Formula, Symmetry, Case, Method, Remark, Result
Cu2Ga2SeS3, C2, Cu vacancy, DFT-HSE06, -, transition level above valence band (0/-1) 0.07 eV; transition level below conduction band (0/-1) 1.86 eV
LiTaF₆ (lithium hexafluorotantalate), R-3, "S_F defect, at the allowed chemical potentials that minimize its formation energy", r2SCAN with HSE06 band edges, further charges may be stable, formation energy with Fermi level at valence band top (charge +3) -8.48 eV; formation energy with Fermi level at valence band top (charge +2) -4.99 eV; formation energy with Fermi level at valence band top (charge +1) -1.75 eV; formation energy with Fermi level at valence band top (charge 0) 2.27 eV; formation energy with Fermi level at valence band top (charge -1) 7.93 eV